CF3 + OCH3 dissociation channel of the isolated CF3OCH3 molecule, parent molecule: methyl trifluoromethyl ether / CCSD(T)//ωB97X-D3(BJ) (remark: not checked against measurements) / bond dissociation energy at 0 K: 4.51 eV
gas-phase dissociation HfF4(py) → HfF4 + pyridine, py: pyridine / PBE0-D3(BJ)//ωB97X-D3(BJ) (remark: not checked against measurements) / bond dissociation energy at 0 K: 1.07 eV
gas-phase dissociation Ir(allyl)(CO) → Ir(CO) + allyl / PBE0-D3(BJ)//ωB97X-D3(BJ) (remark: not checked against measurements) / bond dissociation energy at 0 K: 2.95 eV
the gas-phase dissociation SbCl2(SMe) → SbCl(SMe) + Cl / B2GP-PLYP-D3(BJ)//ωB97X-D3(BJ) (remark: not checked against measurements) / bond dissociation energy at 0 K: 3.36 eV
dissociation of NFBr2 into NFBr and Br in the gas phase / B2GP-PLYP-D3(BJ)//ωB97X-D3(BJ) (remark: not checked against measurements) / bond dissociation energy at 0 K: 1.09 eV
gas-phase dissociation BMe2(OH2) → BMe(OH2) + CH3 / r2SCAN-D4//ωB97X-D3(BJ) (remark: not checked against measurements; a ligand is only loosely held, with no true bond) / bond dissociation energy at 0 K: 3.46 eV
the gas-phase dissociation NiI → Ni + I / PBE0-D3(BJ)//ωB97X-D3(BJ) (remark: not checked against measurements; includes a large, rough spin-orbit shift) / bond dissociation energy at 0 K: 2.85 eV
gas-phase dissociation AlMe2(CH2SiMe3) → AlMe(CH2SiMe3) + CH3 / B2GP-PLYP-D3(BJ)//ωB97X-D3(BJ) (remark: not checked against measurements) / bond dissociation energy at 0 K: 3.46 eV
the gas-phase dissociation SnH2(NMe2) → SnH(NMe2) + H / CCSD(T)//ωB97X-D3(BJ) (remark: not checked against measurements) / bond dissociation energy at 0 K: 1.41 eV
dissociation of CHClI into CHI and Cl in the gas phase / B2GP-PLYP-D3(BJ)//ωB97X-D3(BJ) (remark: not checked against measurements; a ground state's spin is unsure) / bond dissociation energy at 0 K: 3.73 eV
dissociation of RhCl2 into RhCl and Cl in the gas phase / B2GP-PLYP-D3(BJ)//ωB97X-D3(BJ) (remark: not checked against measurements) / bond dissociation energy at 0 K: 2.99 eV
dissociation of CClBr into CBr and Cl in the gas phase / PBE0-D3(BJ)//ωB97X-D3(BJ) (remark: not checked against measurements) / bond dissociation energy at 0 K: 3.43 eV
the gas-phase dissociation XeF → Xe + F / PBE0-D3(BJ)//ωB97X-D3(BJ) (remark: not checked against measurements) / bond dissociation energy at 0 K: 0.38 eV
the gas-phase dissociation SiHMe → SiMe + H / r2SCAN-D4//ωB97X-D3(BJ) (remark: not checked against measurements) / bond dissociation energy at 0 K: 3.08 eV
gas-phase dissociation WCp(CO) → W(CO) + Cp / PBE0-D3(BJ)//ωB97X-D3(BJ) (remark: not checked against measurements; a ground state's spin is unsure) / bond dissociation energy at 0 K: 4.53 eV
dissociation of SiHF3 into SiF3 and H in the gas phase / B2GP-PLYP-D3(BJ)//ωB97X-D3(BJ) (remark: not checked against measurements) / bond dissociation energy at 0 K: 4.18 eV
gas-phase dissociation MgEt2 → MgEt + C2H5 / PBE0-D3(BJ)//ωB97X-D3(BJ) (remark: not checked against measurements) / bond dissociation energy at 0 K: 2.15 eV
gas-phase dissociation MnCp(NH2) → Mn(NH2) + Cp / r2SCAN-D4//ωB97X-D3(BJ) (remark: not checked against measurements; a ground state's spin is unsure) / bond dissociation energy at 0 K: 3.23 eV
gas-phase atomization of MoS to Mo + S / CCSD(T)//ωB97X-D3(BJ) (remark: not checked against measurements) / bond dissociation energy at 0 K: 3.73 eV
gas-phase dissociation MeCH=NH → HCNH + CH3, parent molecule: ethanimine / ωB97M-V//ωB97X-D3(BJ) (remark: not checked against measurements) / bond dissociation energy at 0 K: 3.84 eV
dissociation of C2F5CH2OH into CF3CF2CH2O and H in the gas phase, parent molecule: 2,2,3,3,3-pentafluoro-1-propanol / PBE0-D3(BJ)//ωB97X-D3(BJ) (remark: not checked against measurements) / bond dissociation energy at 0 K: 4.31 eV
gas-phase dissociation RhCp(CO)(N2) → RhCp(CO) + N2 / ωB97M-V//ωB97X-D3(BJ) (remark: not checked against measurements; a ground state's spin is unsure) / bond dissociation energy at 0 K: 0.94 eV
gas-phase dissociation V(OiPr)2 → V(OiPr) + OiPr / PBE0-D3(BJ)//ωB97X-D3(BJ) (remark: not checked against measurements) / bond dissociation energy at 0 K: 4.69 eV
gas-phase dissociation SiCl3(NMe2) → SiCl2(NMe2) + Cl / CCSD(T)//ωB97X-D3(BJ) (remark: not checked against measurements) / bond dissociation energy at 0 K: 4.74 eV